Computed values

Calculations on the (110) surface of rock-salt SrS (Fm-3m) (16.9 Å film) with revPBE+D3(BJ) yield an E_vac − E_VBM of 3.96 eV.

Calculations on the (11-20) surface of ZnSiN2 (P3m1) (7.7 Å film) with PBE0@PBE yield an E_vac − E_VBM of 6.61 eV.

Calculations on the (11-20) surface of CdMnSeTe (R3m) (6.5 Å film) with PBE (remark: not the ground state) yield an E_vac − E_VBM of 4.57 eV.

With PBEsol, we obtain for the (010) surface of In3Al2P2As3 (Cm) (8.3 Å film) an E_vac − E_VBM of 5.29 eV.

With PBE, we obtain for a (11-20)-oriented Al4P3As surface (R3m, no. 160) (d_slab = 7.9 Å) an E_vac − E_VBM of 5.63 eV.

With vdW-DF2, we obtain for a sheet of SiP2 (Pbam, no. 55) (2 ML) an E_vac − E_VBM of 5.34 eV.

Calculations on a sheet of SnBiSbTe4 (R-3m, no. 166) (2 ML) with optB86b-vdW yield an E_vac − E_VBM of 4.96 eV.

Calculations on a sheet of W2S3Se (Cm, no. 8) (1 monolayer) with LDA yield an E_vac − E_VBM of 5.76 eV.

With HSE06, we obtain for a sheet of ZrSSe (P-3m1, no. 164) (3 ML) (remark: doubtful) an E_vac − E_VBM of 6.28 eV.

Calculations on a (110) slab of silver tantalum sulfide (AgTaS3) (Cmcm, no. 63) (d_slab = 13.2 Å) with PBE yield an E_vac − E_VBM of 5.55 eV.

With MS2, we obtain for a sheet of GaSBr (Pmmn, no. 59) (1 monolayer) an E_vac − E_VBM of 6.63 eV.

With WC, we obtain for a sheet of ScSb3Se2Te4 (remark: doubtful) an E_vac − E_VBM of 4.90 eV.

Calculations on a (001)-oriented KSbS2 surface (C2/c, no. 15) (d_slab = 5.8 Å) with r2SCAN yield an E_vac − E_VBM of 5.00 eV.

Calculations on a (11-20)-oriented Pb2SeTe surface (R-3m, no. 166) (d_slab = 9.0 Å) with PBE yield an E_vac − E_VBM of 4.79 eV.

Calculations on a sheet of Mo2S3Se (Pm) (2 layers) with SCAN (remark: doubtful) yield an E_vac − E_VBM of 5.97 eV.

Calculations on a sheet of Hf3SnS6Se2 with WC yield an E_vac − E_VBM of 6.18 eV.

Calculations on a sheet of LuTlAsCl (R3m, no. 160) (2 ML) with PBEsol+D3(BJ) (remark: doubtful) yield an E_vac − E_VBM of 5.07 eV.

When the (110) surface of AlSb (F-43m) is measured, the ionisation energy is 5.22 eV (single crystal, (110) face, 2e+17 carriers per cm³, 300 K, p-type, photoemission threshold). Calculations on a (110)-oriented B3 AlSb surface (d_slab = 13.2 Å) with HSE06 yield an E_vac − E_VBM of 5.27 eV.

Calculations on a (010) slab of hafnium titanium oxide (HfTiO4) (P2_1/m, no. 11) (d_slab = 3.6 Å) with LDA+U yield an E_vac − E_VBM of 8.07 eV.

Calculations on a (110) slab of tin selenide (SnSe2) (I-42d, no. 122) (d_slab = 17.8 Å) with r2SCAN yield an E_vac − E_VBM of 6.33 eV.

Calculations on a (11-20)-oriented Ge3SSeTe surface (P3m1, no. 156) (d_slab = 7.9 Å) with PBE yield an E_vac − E_VBM of 4.70 eV.

With PBEsol, we obtain for a (11-20) slab of lead cadmium telluride (PbCdTe2) (R-3m, no. 166) (d_slab = 4.4 Å) an E_vac − E_VBM of 4.92 eV.

With HSE06@PBE, we obtain for a sheet of MoSTe (remark: doubtful) an E_vac − E_VBM of 4.59 eV.

With r2SCAN+D3(BJ), we obtain for a sheet of In3GaSe3S (Pm, no. 6) (1 monolayer) (remark: doubtful) an E_vac − E_VBM of 6.31 eV.